Computed values

HSE06 run on In5Sn2(001) [C2/m], film thickness 7.4 Å finished: calculated band gap = 0.00 eV
PBEsol+DMFT run on FeRhPdZn(110) [F-43m], film thickness 6.3 Å finished: calculated band gap = 0.00 eV
HSE06 run on SrCo2O3 [Cmmm] (remark: doubtful) finished: calculated band gap = 1.91 eV
HISS run on Rh2CuAl8(010) [C2/m], film thickness 6.8 Å finished: calculated band gap = 0.00 eV